cubic KSrYWO6 (F-43m) by r2SCAN -> net magnetic moment 0.00 μB per atom
tetragonal BiOS (I4/mmm) by r2SCAN+rVV10 -> net magnetic moment 0.00 μB per atom
orthorhombic ZrTiCo (Imma) by r2SCAN (remark: the magnetic order is undecided) -> net magnetic moment 0.00 μB per atom
cubic Sc3SnB (Pm-3m) by PBEsol -> net magnetic moment 0.00 μB per atom